Formula	Space group	System	Theory	Result
Mn<sub>4</sub>FeAl<sub>5</sub>	No. 123	-	DFT (PBEsol)	cell parameter a 2.792 Å; c-axis length 15.90 Å; density ρ 5.497 g cm⁻³; mean nearest-neighbour (NN) spacing 2.519 Å; shortest nearest-neighbor distance 2.422 Å
BaIr2BP	I4mm	C substituting for B, 1 in 5	DFT (r2SCAN)	cell parameter a 3.924 Å; c-axis length 12.12 Å; ⟨d<sub>NN</sub>⟩ (dopant site, 4-fold coordination) 2.114 Å; change in average atomic volume -0.344 %